First-principles data

DFT (r2SCAN) predicts that Ge-doped GaN (P63mc, 2.78% of N sites substituted, 1.2×10²¹ cm⁻³) (neutral dopant in a 3m configuration, repeated periodically, cell clamped at the dopant-free r2SCAN lattice) (remark: not checked against measurements) has an interatomic distance from Ge averaged over its first nearest neighbors (1NN) of 2.237 Å, a smallest interatomic separation between Ge and its nearest neighbors (NN) of 2.224 Å, a d<sub>max</sub>(Ge–NN) of 2.242 Å, a displacement Δr of Ge relative to the host lattice site of 0.08 Å, a total moment μ<sub>tot</sub> per dopant of 0.84 Bohr magnetons and an average nearest-neighbor distance of the replaced atom in the undoped crystal of 1.948 Å.